First-principles data

At the DFT-r2SCAN level, ScNb2O6 [P21/c] shows a formation energy of -3.12 eV per atom.

At the DFT-r2SCAN level, NaTiSe2 [No. 166] (remark: the magnetic order is undecided) shows a largest atomic moment of 0.85 μB, a magnetisation of 0.00 T, a size of the spin polarisation at Fermi level of 0.00 % and a lead of parallel spins over the best other order of -1 meV per magnetic atom.

At the r²SCAN+rVV10 level, the (111) face of AsCl3 (arsenic(III) chloride) [No. 19] shows a surface energy of 0.13 J/m².

According to DFT-r2SCAN, FeSi-type rhodium silicide has a net magnetic moment of 0.00 μB per atom.